DFT results

PBE run on B2 CoFe(110) in Pm-3m, 4.0 Å thick layer finished: net magnetization = 2.26 μ_B/atom
PBE run on Cu3FeSb2 in P4mm finished: net magnetization = 0.45 μ_B/atom
WC run on L12 Fe3Pt(111), 6.4 Å thick layer finished: net magnetization = 2.21 μ_B/atom
PBE+D3(BJ) run on V2CO2 in I-4m2 finished: net magnetization = 0.14 μ_B/atom
PBEsol run on Co2AgPd in P2/m finished: net magnetization = 0.95 μ_B/atom
r2SCAN run on CoAu in P4/mmm finished: net magnetization = 0.99 μ_B/atom
LDA run on MnPdTe2(10-10) in P-3m1, 3.6 Å thick layer finished: net magnetization = 0.97 μ_B/atom
PBE run on FeMoGe2 in P21 finished: net magnetization = 0.46 μ_B/atom
PBE run on L12 WCo3(111), 8.3 Å thick layer finished: net magnetization = 0.34 μ_B/atom
PBE+D3(BJ) run on VHfTaSe6 in R3, free-standing 2D crystal, number of layers: 2 finished: net magnetization = 0.20 μ_B/atom
AM05 run on CsKMnH6 in F-43m finished: net magnetization = 0.33 μ_B/atom
r2SCAN run on CrAs in Pnma, (100) surface, 5.6 Å film (remark: doubtful: the cells may differ in a second way, such as a distortion that only some of them made, so their differences needn't come from the stated change) finished: net magnetization = 1.50 μ_B/atom